{"compound": "adsorbate-free monoclinic WO3(001)", "system": "reaction H2O → OH* + H* (dissociative adsorption), 1.08 nm² simulation cell", "method": "rev-vdW-DF2//r2SCAN+rVV10", "remark": "not checked against measurements", "energy of adsorption before reaction, with negative values for bound states [eV]": -1.06, "energy change on going from the separated reactants to the product [eV]": 0.10, "reaction energy ΔE, separated reactants → product, at the most favorable site found [eV]": -0.12}
{"compound": "cubic CdTe", "system": "Cu_Cd, most stable configuration of each charge state", "method": "HSE06 hybrid DFT", "remark": "not checked against measurements", "change in defect formation energy at -1.5% volumetric strain under hydrostatic deformation, charge state -1, Fermi level at the VBM [meV]": -87, "change in defect formation energy at +1.5% volumetric strain under hydrostatic deformation, charge state -1, Fermi level at the VBM [meV]": 82, "formation energy shift for q = -1 at EF = EV under -2% in-plane biaxial strain on (001), energetically preferred orientation [meV]": -136, "formation energy shift for q = -1 at EF = EV under +2% in-plane biaxial strain on (001), energetically preferred orientation [meV]": -13, "formation enthalpy change of the defect in charge state -1 with uniaxial loading along [110] to -1% strain, preferred orientation, Fermi energy at the valence-band edge [meV]": -59, "formation enthalpy change of the defect in charge state -1 with uniaxial loading along [110] to +1% strain, preferred orientation, Fermi energy at the valence-band edge [meV]": -4}
{"compound": "Re(10-11) surface", "space_group": "P63/mmc, #194", "system": "16.8 Å slab, cut between atomic planes 1.75 Å apart, reconstructed in a cell of 5.24 × 5.51 Å at 105°, for the Re atom 0.30 Å below the outermost atom", "method": "r2SCAN meta-GGA", "remark": "in r2SCAN the structure is unstable, or nearly so, even before it's strained", "net Bader charge [e]": -0.05, "nearest-neighbour Re-Re distance [Å]": 2.529}
{"compound": "4H-SiC", "space_group": "P63mc", "system": "Ga on Si's site next to O on C's site, 4H polytype, charge 0, spin 1/2, on the hexagonal site of Si and the quasi-cubic site of C, about C1 symmetry, nucleus: Si with 4 C at 1.88 to 1.89 Å, 2.9 Å from the atom with the most spin", "method": "r2SCAN on HSE06 geometries", "remark": "the isotropic part lacks core polarization", "²⁹Si Fermi contact term [MHz]": -32.7, "anisotropic part b of the silicon-29 hyperfine interaction (where A∥ = a + 2b) [MHz]": -1.38}
{"compound": "sphalerite (ZnS)", "system": "H_i, each chemical potential set to the energy per atom of the pure element", "method": "rev-vdW-DF2 with HSE06 band edges", "remark": "not checked against measurements", "defect formation energy at mid-gap [eV]": 1.46, "favoured charge state with the Fermi energy at the middle of the band gap [e]": 1}
{"compound": "Ni(tmeda)Cl2 adsorbed on Al-terminated NiAl(100)", "system": "tmeda: tetramethylethylenediamine", "method": "RPBE//rev-vdW-DF2", "remark": "the same calculation in rev-vdW-DF2 missed its lab check on binding energies; may be bound too weakly, as this method favours another spin; some starts fell apart, so it may be short-lived", "harmonic Gibbs free energy of adsorption at 10 Pa and 200 °C [eV]": -1.93, "harmonic Gibbs free energy of adsorption at 10 Pa and 300 °C [eV]": -1.66, "harmonic Gibbs free energy of adsorption at 10 Pa and 400 °C [eV]": -1.38}
{"compound": "a-InGaO (In:Ga = 1:2)", "system": "Ga atom (neighbours O at 1.79, 1.83 and 1.88 Å; H at 1.65 Å; nearest metal Ga at 2.96 Å; 1.65 Å from the defect) at an O vacancy holding two H (charge +2; as one H on metal and a hydroxyl; the missing O was bonded to 2 Ga; nearest metals Ga at 1.8 Å, Ga at 2.0 Å, Ga at 2.7 Å, In at 3.3 Å and In at 3.5 Å)", "method": "HSE06 ΔSCF on r2SCAN geometries", "remark": "not checked against measurements; a learned potential made the glass; without the cell's charged background, about 0.2 eV higher per unit of positive charge", "Ga 2p chemical shift in binding energy, referenced to the average of all Ga sites in the defect-free film [eV]": 0.58}
{"compound": "ZrB2", "space_group": "P6/mmm, #191", "system": "Fe dissolved, chemical-potential range limited by precipitation of the pure elements or by vacancies forming spontaneously, without other compounds as competing phases", "method": "PBEsol on r2SCAN geometries", "remark": "not checked against measurements; may not be converged with the cell's size; this route is in doubt", "activation energy for interstitial diffusion at equilibrium under Zr-rich conditions, referenced to the most stable site [eV]": 5.80, "activation energy for interstitial diffusion at equilibrium under B-rich conditions, referenced to the most stable site [eV]": 7.22}
{"compound": "rutile SnO2", "space_group": "P42/mnm, #136", "system": "Ir_Sn, charge +1, spin 1, about D2h symmetry, nucleus: Ir with 6 O at 1.94 to 1.97 Å, part of the defect and with the most spin", "method": "HSE06 hybrid DFT", "remark": "transition-metal guests' couplings missed their lab check; the orbital term is left out, and may be large; the isotropic part lacks core polarization; in a test radical the isotropic part was over 25% off the all-electron value", "anisotropic ¹⁹³Ir hyperfine constant b (A∥ = a + 2b) [MHz]": 10.8}
{"compound": "perovskite-structured LaLuO3", "system": "biaxially strained (110) film, ε = -2%, Pnma structure, pseudocubic axes apc ≤ bpc", "method": "PBEsol on r2SCAN+rVV10 geometries", "remark": "not checked against measurements", "mean La Born charge Z* parallel to a [e]": 4.30, "mean lanthanum dynamical effective charge along the b axis [e]": 4.30, "mean lanthanum Born dynamical charge along c [e]": 3.83, "mean Lu Born charge Z* parallel to a [e]": 3.85, "mean lutetium dynamical effective charge along the b axis [e]": 3.85, "mean lutetium Born dynamical charge along c [e]": 3.79}
{"compound": "Ca-substituted polar orthorhombic ZrO2 with Ca on 6.25% of cation sites and 3.12% of the O sites vacant to compensate it", "system": "(001) film, equibiaxial strain 0%, one SQS realization (Zr30Ca2O62), lowest unconstrained path found for polarization switching in 32 f.u.", "method": "DFT (PBEsol)", "remark": "not checked against measurements; the polar phase is strongly distorted", "ferroelectric switching barrier [meV per formula unit]": 56.1}
{"compound": "Nb5 cluster on Ti(0001)", "system": "most stable cluster geometry obtained, surface reaction not included", "method": "r2SCAN+rVV10", "remark": "this method missed its lab check; the slab's magnetism may be an artefact", "per-atom dissociation energy of the supported cluster into isolated adatoms [eV]": 0.69, "energy to remove one atom from the cluster as an isolated adatom [eV]": 0.69, "excess energy per atom relative to the bulk metal [eV]": 0.88, "average binding energy per atom of the supported cluster, free-atom reference (positive = bound) [eV]": 5.88, "energy to split into supported clusters of 3 and 2 atoms [eV]": 1.01}